DFT results

- hydroxylated α-Al2O3(1-102), with 4.1 terminal OH and 4.1 bridging OH per nm², after adsorbing 4.9 HF per nm², removal of one surface atom as AlF3(g), 1.22 nm² cell: rev-vdW-DF2//r2SCAN+rVV10 (remark: not checked against measurements; an upper bound; the starting surface has a lower form) removal energy at the easiest site found, with any ligands taken from the surface 4.69 eV
- initially bare In0.5Ga0.5As(110), after adsorbing 4.1 Cl per nm², removal of one surface atom as InCl3(g), 1.46 nm² cell: rev-vdW-DF2//r2SCAN+rVV10 (remark: not checked against measurements; a rebuilt layer, which a real surface needn't reach; an upper bound; the alloy is an ordered stand-in) removal energy at the easiest site found, with any ligands taken from the surface 2.55 eV
- Ge(110):H, one H on each top Ge atom, after substituting Br for 8.8 H per nm², removal of one surface atom as GeBr4(g), cell area 1.36 nm²: HSE06//r2SCAN+rVV10 (remark: not checked against measurements; a rebuilt layer, which a real surface needn't reach; an upper bound) removal energy at the easiest site found, with any ligands taken from the surface 2.61 eV
- structurally rearranged amorphous SiO₂ carrying free OH groups after adsorbing 5.5 HF molecules per square nanometer, removal of one surface atom as H2O(g), cell area 1.45 nm²: RPBE//r2SCAN+rVV10 (remark: not checked against measurements; a rebuilt layer, which a real surface needn't reach; an upper bound; one patch of a glass that a learned potential made) removal energy at the easiest site found, with any ligands taken from the surface 0.09 eV
- initially clean Ru(101̄0) after adsorption of 13.1 F atoms per nm², removal of one surface atom as RuF5(g), cell area 0.92 nm²: RPBE//r2SCAN+rVV10 (remark: not checked against measurements; an upper bound; its electronic state is in doubt; r2SCAN+rVV10's magnetism here may be an artefact) removal energy at the easiest site found, with any ligands taken from the surface 2.96 eV
- clean (2×2) adatom-reconstructed Si(111) surface, with rest atoms, after uptake of 3.9 F atoms/nm², removal of one surface atom as SiF4(g), cell area 1.53 nm²: rev-vdW-DF2//r2SCAN+rVV10 (remark: not checked against measurements; an upper bound) removal energy at the easiest site found, with any ligands taken from the surface 3.64 eV
- F/4H-SiC(112̄0) at 29.8 F per nm², starting from the bare surface, removal of one surface atom as CF4(g), cell area 1.07 nm²: RPBE//r2SCAN+rVV10 (remark: not checked against measurements; a rebuilt layer, which a real surface needn't reach; an upper bound; not fully relaxed) removal energy at the easiest site found, with any ligands taken from the surface 6.35 eV
- initially clean InP(110) after adsorption of 8.2 Br atoms per nm², removal of one surface atom as InBr3(g), cell area 1.47 nm²: r2SCAN+rVV10 (remark: not checked against measurements; a rebuilt layer, which a real surface needn't reach; an upper bound) removal energy at the easiest site found, with any ligands taken from the surface 3.71 eV
- initially bare Pd(100), after adsorbing 0.8 Cl per nm², removal of one surface atom as Pd(g), 1.21 nm² cell: RPBE//r2SCAN+rVV10 (remark: not checked against measurements; an upper bound; its electronic state is in doubt; r2SCAN+rVV10's magnetism here may be an artefact) removal energy at the easiest site found, with any ligands taken from the surface 3.38 eV
- reconstructed amorphous Si₃N₄ containing F and NH, after uptake of 0.9 HF per nm², removal of one surface atom as NH3(g), cell area 1.16 nm²: r2SCAN+rVV10 (remark: not checked against measurements; a rebuilt layer, which a real surface needn't reach; an upper bound; one patch of a glass that a learned potential made) removal energy at the easiest site found, with any ligands taken from the surface 4.84 eV
- (001)-oriented anatase-phase TiO₂ with HBr adsorbed on its previously bare surface at an areal density of 7.0 nm⁻², removal of one surface atom as TiBr4(g), cell area 1.28 nm²: RPBE//r2SCAN+rVV10 (remark: not checked against measurements; a rebuilt layer, which a real surface needn't reach; an upper bound; the starting surface has a lower form) removal energy at the easiest site found, with any ligands taken from the surface 0.09 eV
- asymmetric-dimer Si₀.₅Ge₀.₅(100)-p(2×2) dosed from the pristine state to 19.6 adsorbed O per nm², removal of one surface atom as SiO(g), cell area 1.23 nm²: HSE06//r2SCAN+rVV10 (remark: not checked against measurements; a rebuilt layer, which a real surface needn't reach; an upper bound; one random arrangement of the alloy) removal energy at the easiest site found, with any ligands taken from the surface 4.59 eV
- hydroxyl-covered β-Ga₂O₃(010) (terminal OH: 5.8/nm², bridging OH: 5.8/nm²) after an uptake of 2.9 HF/nm², removal of one surface atom as GaF3(g), cell area 1.37 nm²: r2SCAN+rVV10 (remark: not checked against measurements; an upper bound; the starting surface has a lower form) removal energy at the easiest site found, with any ligands taken from the surface 5.68 eV
- diamond(111), with one H on each top C atom, after replacing 4.6 H per nm² by F, removal of one surface atom as CF(g), cell area 0.88 nm²: rev-vdW-DF2//r2SCAN+rVV10 (remark: not checked against measurements; an upper bound) removal energy at the easiest site found, with any ligands taken from the surface 9.82 eV
- initially clean Ag(111) after adsorption of 3.5 F atoms per nm², removal of one surface atom as Ag(g), cell area 0.86 nm²: RPBE//r2SCAN+rVV10 (remark: not checked against measurements; an upper bound) removal energy at the easiest site found, with any ligands taken from the surface 2.09 eV
- originally bare ZrN(100) in which 1.2 N per nm² were replaced by 3 F apiece, removal of one surface atom as NF3(g), cell area 0.84 nm²: rev-vdW-DF2//r2SCAN+rVV10 (remark: not checked against measurements; an upper bound) removal energy at the easiest site found, with any ligands taken from the surface 16.60 eV